{"compound": "Mg2IrAl", "space_group": "P63/mmc", "system": "193Ir Mössbauer spectrum", "method": "r²SCAN", "nuclear quadrupole splitting of Ir [mm/s]": -1.35, "principal EFG component V_zz at the Ir site [×10²¹ V/m²]": -8.74, "iridium electric field gradient (EFG) asymmetry parameter": 0.00}
{"compound": "TiNiIrZn", "space_group": "I-4m2", "system": "193Ir Mössbauer spectrum", "method": "r²SCAN", "nuclear quadrupole splitting of Ir [mm/s]": 0.83, "principal EFG component V_zz at the Ir site [×10²¹ V/m²]": 5.39, "iridium electric field gradient (EFG) asymmetry parameter": 0.00}
{"compound": "melt-quenched amorphous Si3N4", "system": "gold interstitial defect", "method": "HSE06", "remark": "this method missed its lab check in oxides; a learned potential made the glass; only 3 of 6 sites gave a value", "site-to-site standard deviation of the vertical transition level (+3 → +2) relative to the valence band maximum [eV]": 0.61}
{"compound": "CrZn3", "space_group": "Cmcm, no. 63", "method": "r2SCAN + SOC", "local orbital moment on Cr for spin quantisation along the c axis [μB]": -0.019, "orbital magnetic moment of chromium with spins along the b axis [μB]": -0.018}
{"compound": "FeCoAl2", "space_group": "P4/mmm", "method": "r2SCAN + SOC", "MAE per unit volume [MJ/m³]": -0.066, "magnetocrystalline anisotropy energy [meV per magnetic atom]": -0.0098}
{"compound": "ilmenite-type LiNbO3", "space_group": "R-3, no. 148", "system": "vacant niobium site", "method": "r2SCAN with HSE06 band edges", "(2-/0) CTL above the VBM [eV]": 2.75, "(2-/0) CTL below the CBM [eV]": 2.75}
{"compound": "La3CuO2S3", "space_group": "Pnma, no. 62", "system": "sulfur antisite on the oxygen site, 4c position, (x, y, z) = (0.23, 0.25, 0.99), growth chemical potentials minimizing the defect's E_form", "method": "r2SCAN with HSE06 band edges", "formation energy in the +1 charge state with the Fermi level at the valence band maximum [eV]": 1.33, "formation energy in the 0 charge state with the Fermi level at the valence band maximum [eV]": 1.35}
{"compound": "Hf2FeRu", "space_group": "P4/mmm, no. 123", "method": "r²SCAN", "mean spins by Hirshfeld partitioning (Fe) [μB]": 1.00}